Calculated properties

bare TiN(100) slab, reaction [C4H9S]* + InMe3 → Me* + [C4H9S]InMe2 (InMe3 = trimethylindium) at a full inhibitor layer of butanethiol (bound by BuSH → C4H9S* + ½ H2; 5.6 per nm²), less one molecule per cell,, 1.78 nm² cell; rev-vdW-DF2//r2SCAN+rVV10 (remark: not checked against measurements; in the adsorbed product the ligand only bridges to the surface; the reference layer relaxed to a lower form); reaction energy to the adsorbed products, relative to the separated reactants: 0.12 eV